DFT results

Compound	Symmetry	Method	K0 [GPa]
Zr3RhPt2ZnAl2	Amm2	r2SCAN	162